First-principles data

* NbTaV (space group P3m1), lattice parameters set to TiTaNb values: TASK calculated E_gap 0.00 eV
* Pb5S4Se (space group R3m), on the lattice of Hg5S4Se: PBEsol (remark: without LO-TO splitting) top zone-centre optical mode 297 1/cm
* CdMgSeS (space group I41md): PET-OMAD-S (machine-learned potential) ΔHf -0.92 eV per atom
* VCdCu2S2Se2 (space group Fmm2), lattice parameters set to Cu2CdSnS2Se2 values: PBEsol+DMFT largest persistent d-electron local moment in the paramagnet 1.319 μB, max. d-shell μ_inst 2.121 μB, quasiparticle mass enhancement 1/Z 2.283